## O vacancy near the interface of SiO2 on the polar faces of Al0.25Ga0.75N, 5.9 Å into the amorphous SiO2 from interface 1, the metal face, (0001), of Al0.25Ga0.75N against SiO2, total charge +1, reaction: among the atoms of Si-H-Si, a step that breaks O-Si and Si-H and forms Ga-O and O-H
HSE06 + transition-state theory with a kT/h prefactor results
remark: one path at one site in one model; a more direct path may be much lower; may include a change elsewhere in the stack; more than one step, with one saddle converged; not checked against measurements
order of magnitude, log10(k/s⁻¹), of the forward rate with zero-point vibrational energy correction at 125 °C: -33.3
order of magnitude, log10(k/s⁻¹), of the forward rate with zero-point vibrational energy correction at 400 °C: -14.2
zero-point-corrected log10 of the reverse reaction rate in s⁻¹ at 125 °C: 7.8
zero-point-corrected log10 of the reverse reaction rate in s⁻¹ at 400 °C: 10.1

## regular O atom near the interface of SiO2 on the polar faces of 4H-SiC, 0.9 Å into the amorphous SiO2 from interface 1, the Si face, (0001), of 4H-SiC against SiO2, total charge +1, reaction: H in a bond of the channel → H on the interface's O
HISS + transition-state theory with a kT/h prefactor results
remark: one path at one site in one model; the reactants have a lower arrangement; not checked against measurements
order of magnitude, log10(k/s⁻¹), of the forward rate with zero-point vibrational energy correction at 125 °C: 6.6
order of magnitude, log10(k/s⁻¹), of the forward rate with zero-point vibrational energy correction at 400 °C: 9.4

## regular Si-O bond near the interface of SiO2 on Si0.75Ge0.25(001) strained to Si, 0.8 Å into the amorphous SiO2 from interface 1, total charge 0, reaction: Si-O + HF → Si-F + H-O
HISS + transition-state theory with a kT/h prefactor results
remark: one path at one site in one model; not checked against measurements
order of magnitude, log10(k/s⁻¹), of the forward rate with zero-point vibrational energy correction at 125 °C: -8.8
order of magnitude, log10(k/s⁻¹), of the forward rate with zero-point vibrational energy correction at 400 °C: 0.3
zero-point-corrected log10 of the reverse reaction rate in s⁻¹ at 125 °C: 8.9
zero-point-corrected log10 of the reverse reaction rate in s⁻¹ at 400 °C: 10.8

## a Si dangling bond (backed by three O) near the interface of SiO2 on Si(001), 3.1 Å into the amorphous SiO2 from interface 1, total charge 0, reaction: Si• + HCl → Si-Cl + H
RPBE + transition-state theory with a kT/h prefactor results
remark: one path at one site in one model; not checked against measurements
order of magnitude, log10(k/s⁻¹), of the forward rate with zero-point vibrational energy correction at 125 °C: 9.3
order of magnitude, log10(k/s⁻¹), of the forward rate with zero-point vibrational energy correction at 400 °C: 11.0
zero-point-corrected log10 of the reverse reaction rate in s⁻¹ at 125 °C: 5.7
zero-point-corrected log10 of the reverse reaction rate in s⁻¹ at 400 °C: 8.8

## a regular Al-O bond near the interface of Al2O3 on 4H-SiC(0001), 1.3 Å into the amorphous Al2O3 from interface 1, the Si face, (0001), of 4H-SiC against Al2O3, total charge 0, reaction: Al-O + H2 → Al-H + H-O
HISS + transition-state theory with a kT/h prefactor results
remark: one path at one site in one model; the bonds that change differ from those named; not checked against measurements
order of magnitude, log10(k/s⁻¹), of the forward rate with zero-point vibrational energy correction at 125 °C: -3.3
order of magnitude, log10(k/s⁻¹), of the forward rate with zero-point vibrational energy correction at 400 °C: 3.6
zero-point-corrected log10 of the reverse reaction rate in s⁻¹ at 125 °C: 8.6
zero-point-corrected log10 of the reverse reaction rate in s⁻¹ at 400 °C: 10.6

## a regular Ga-O bond near the interface of SiO2 on the polar faces of GaN, 0.0 Å into the GaN from interface 1, the Ga face, (0001), of GaN against SiO2, total charge 0, reaction: among the atoms of Ga-O + HF, a step that breaks Ga-O, Ga-F and O-H and forms Ga-F, Ga-O and O-H
r²SCAN+rVV10 + transition-state theory with a kT/h prefactor results
remark: one path at one site in one model; a more direct path may be much lower; may include a change elsewhere in the stack; not checked against measurements
order of magnitude, log10(k/s⁻¹), of the forward rate with zero-point vibrational energy correction at 125 °C: 7.3
order of magnitude, log10(k/s⁻¹), of the forward rate with zero-point vibrational energy correction at 400 °C: 9.8
zero-point-corrected log10 of the reverse reaction rate in s⁻¹ at 125 °C: -0.9
zero-point-corrected log10 of the reverse reaction rate in s⁻¹ at 400 °C: 5.0

## Si₂Ge≡Si• centre near the interface of SiO2 on Si0.5Ge0.5(001) pseudomorphically strained to Si, 0.8 Å into the Si0.5Ge0.5 from interface 2, total charge +1, reaction: Si-H + H on an anion → bare Si + H2
HISS + transition-state theory with a kT/h prefactor results
remark: one path at one site in one model; the H2 is bound to the site; the reactants have a lower arrangement; the same calculation in HSE06 missed its lab check
order of magnitude, log10(k/s⁻¹), of the forward rate with zero-point vibrational energy correction at 125 °C: 10.1
order of magnitude, log10(k/s⁻¹), of the forward rate with zero-point vibrational energy correction at 400 °C: 11.5

## V_O near the interfaces of a HfO2/SiO2 bilayer on Si(110), 0.5 Å into the amorphous SiO2 from interface 1, the upper (110) face of Si against SiO2, total charge +1, reaction: among the atoms of Si-H-Si, a step that breaks Si-H and forms Si-Si and O-H
r²SCAN + transition-state theory with a kT/h prefactor results
remark: one path at one site in one model; a more direct path may be much lower; more than one step, with one saddle converged; not checked against measurements
order of magnitude, log10(k/s⁻¹), of the forward rate with zero-point vibrational energy correction at 125 °C: -5.7
order of magnitude, log10(k/s⁻¹), of the forward rate with zero-point vibrational energy correction at 400 °C: 2.2

## an O vacancy near the interface of HfO2 on Ge(001), 0.4 Å into the amorphous HfO2 from interface 1, the upper (001) face of Ge against HfO2, total charge 0, reaction: the O vacancy + H2 → 2 H on its cations
RPBE + transition-state theory with a kT/h prefactor results
remark: one path at one site in one model; the bonds that change differ from those named; not checked against measurements
order of magnitude, log10(k/s⁻¹), of the forward rate with zero-point vibrational energy correction at 125 °C: 0.2
order of magnitude, log10(k/s⁻¹), of the forward rate with zero-point vibrational energy correction at 400 °C: 5.6
zero-point-corrected log10 of the reverse reaction rate in s⁻¹ at 125 °C: -6.5
zero-point-corrected log10 of the reverse reaction rate in s⁻¹ at 400 °C: 1.7

## near-interface O vacancy at Al2O3 on cation-terminated In0.5Ga0.5As(001), 1.0 Å into the amorphous Al2O3 from interface 1, the upper cation-terminated (001) face of In0.5Ga0.5As against Al2O3, total charge +2, reaction: H in the O vacancy + H on a nearby anion → the vacancy + H2
HSE06 + transition-state theory with a kT/h prefactor results
remark: one path at one site in one model; not checked against measurements
order of magnitude, log10(k/s⁻¹), of the forward rate with zero-point vibrational energy correction at 125 °C: 5.1
order of magnitude, log10(k/s⁻¹), of the forward rate with zero-point vibrational energy correction at 400 °C: 8.5
zero-point-corrected log10 of the reverse reaction rate in s⁻¹ at 125 °C: 9.2
zero-point-corrected log10 of the reverse reaction rate in s⁻¹ at 400 °C: 10.9

## regular Hf–O bond near the HfO2/Si(001) interface, 1.7 Å into the amorphous HfO2 from interface 1, the upper (001) face of Si against HfO2, total charge 0, reaction: among the atoms of Hf-O + HF, a step that breaks Si-O, O-Hf, O-H and Hf-F and forms Si-F, O-H and O-Hf
HSE06 + transition-state theory with a kT/h prefactor results
remark: one path at one site in one model; a more direct path may be much lower; not checked against measurements
order of magnitude, log10(k/s⁻¹), of the forward rate with zero-point vibrational energy correction at 125 °C: -17.7
order of magnitude, log10(k/s⁻¹), of the forward rate with zero-point vibrational energy correction at 400 °C: -5.0
zero-point-corrected log10 of the reverse reaction rate in s⁻¹ at 125 °C: 0.7
zero-point-corrected log10 of the reverse reaction rate in s⁻¹ at 400 °C: 5.9

## Si dangling-bond site (neighbours: two O, one Ge) near the SiO2-on-Ge(001) interface, 1.1 Å into the amorphous SiO2 from interface 2, total charge 0, reaction: Si• + H2 → Si-H + H
HISS + transition-state theory with a kT/h prefactor results
remark: one path at one site in one model; the dangling bond's spin starts on another atom; the bonds that change differ from those named; the released atom ends up bonded, not free; the same calculation in HSE06 missed its lab check
order of magnitude, log10(k/s⁻¹), of the forward rate with zero-point vibrational energy correction at 125 °C: -5.1
order of magnitude, log10(k/s⁻¹), of the forward rate with zero-point vibrational energy correction at 400 °C: 2.5
zero-point-corrected log10 of the reverse reaction rate in s⁻¹ at 125 °C: -2.6
zero-point-corrected log10 of the reverse reaction rate in s⁻¹ at 400 °C: 4.0

## O-vacancy defect near the interface between Al2SiO5 and GaN(0001), 1.1 Å into the amorphous Al2SiO5 from interface 2, the N face, (000-1), of GaN against Al2SiO5, total charge 0, reaction: among the atoms of the O vacancy + H2, a step that breaks Al-Si and H-H and forms Al-H, Al-H, Al-H, O-Si and Si-H
r²SCAN + transition-state theory with a kT/h prefactor results
remark: one path at one site in one model; a more direct path may be much lower; not checked against measurements
order of magnitude, log10(k/s⁻¹), of the forward rate with zero-point vibrational energy correction at 125 °C: -11.1
order of magnitude, log10(k/s⁻¹), of the forward rate with zero-point vibrational energy correction at 400 °C: -1.0
zero-point-corrected log10 of the reverse reaction rate in s⁻¹ at 125 °C: -12.5
zero-point-corrected log10 of the reverse reaction rate in s⁻¹ at 400 °C: -1.9

## Ge dangling bond bonded to two Si atoms and one Ge atom near the interface between SiO2 and fully relaxed Si0.25Ge0.75(001), 0.9 Å into the Si0.25Ge0.75 from interface 1, total charge 0, reaction: Ge-H + HF → Ge-F + H2
r²SCAN+rVV10 + transition-state theory with a kT/h prefactor results
remark: one path at one site in one model; an end point may not be fully relaxed; not checked against measurements
order of magnitude, log10(k/s⁻¹), of the forward rate with zero-point vibrational energy correction at 125 °C: -7.2
order of magnitude, log10(k/s⁻¹), of the forward rate with zero-point vibrational energy correction at 400 °C: 1.2
zero-point-corrected log10 of the reverse reaction rate in s⁻¹ at 125 °C: 2.2
zero-point-corrected log10 of the reverse reaction rate in s⁻¹ at 400 °C: 6.8

## undercoordinated In with one dangling bond, two bonds to P and one to O near the interface of Al2O3-capped, In-terminated InP(001), 0.4 Å into the InP from interface 2, the lower cation-terminated (001) face of InP against Al2O3, total charge +1, reaction: In-H + H on an anion → bare In + H2
HSE06 + transition-state theory with a kT/h prefactor results
remark: one path at one site in one model; not checked against measurements
order of magnitude, log10(k/s⁻¹), of the forward rate with zero-point vibrational energy correction at 125 °C: 4.2
order of magnitude, log10(k/s⁻¹), of the forward rate with zero-point vibrational energy correction at 400 °C: 8.0

## ordinary near-interface As–As bond in Al2O3/GaAs(001) (As-terminated substrate), 1.0 Å into the GaAs from interface 1, the upper As-terminated (001) face of GaAs against Al2O3, total charge 0, reaction: among the atoms of As-As + HF, a step that breaks As-H and forms As-H
HISS + transition-state theory with a kT/h prefactor results
remark: one path at one site in one model; a more direct path may be much lower; not checked against measurements
order of magnitude, log10(k/s⁻¹), of the forward rate with zero-point vibrational energy correction at 125 °C: -11.0
order of magnitude, log10(k/s⁻¹), of the forward rate with zero-point vibrational energy correction at 400 °C: -1.0
zero-point-corrected log10 of the reverse reaction rate in s⁻¹ at 125 °C: -3.7
zero-point-corrected log10 of the reverse reaction rate in s⁻¹ at 400 °C: 3.3

## regular Si-N bond near the interface of Si3N4 on Si(001), 1.8 Å into the amorphous Si3N4 from interface 1, total charge 0, reaction: among the atoms of Si-N + H2O, a step that breaks Si-N and O-H and forms Si-O and N-H
HISS + transition-state theory with a kT/h prefactor results
remark: one path at one site in one model; a more direct path may be much lower; more than one step, with one saddle converged; not checked against measurements
order of magnitude, log10(k/s⁻¹), of the forward rate with zero-point vibrational energy correction at 125 °C: -4.4
order of magnitude, log10(k/s⁻¹), of the forward rate with zero-point vibrational energy correction at 400 °C: 2.9
zero-point-corrected log10 of the reverse reaction rate in s⁻¹ at 125 °C: -8.5
zero-point-corrected log10 of the reverse reaction rate in s⁻¹ at 400 °C: 0.5

## S vacancy near the interface of amorphous HfO2 on monolayer MoS2, 1.5 Å into the monolayer MoS2 from interface 2, total charge 0, reaction: the S vacancy + H2 → 2 H on its cations
RPBE + transition-state theory with a kT/h prefactor results
remark: one path at one site in one model; not checked against measurements
order of magnitude, log10(k/s⁻¹), of the forward rate with zero-point vibrational energy correction at 125 °C: 6.3
order of magnitude, log10(k/s⁻¹), of the forward rate with zero-point vibrational energy correction at 400 °C: 9.2
zero-point-corrected log10 of the reverse reaction rate in s⁻¹ at 125 °C: 2.9
zero-point-corrected log10 of the reverse reaction rate in s⁻¹ at 400 °C: 7.2

## dangling bond on a germanium atom with two Ge and one O nearest neighbors, in the vicinity of the Al2O3/Ge(001) interface, 0.3 Å into the Ge from interface 2, the lower (001) face of Ge against Al2O3, total charge 0, reaction: Ge-H → bare Ge + H on a nearby anion
HSE06 + transition-state theory with a kT/h prefactor results
remark: one path at one site in one model; not checked against measurements
order of magnitude, log10(k/s⁻¹), of the forward rate with zero-point vibrational energy correction at 125 °C: 8.0
order of magnitude, log10(k/s⁻¹), of the forward rate with zero-point vibrational energy correction at 400 °C: 10.3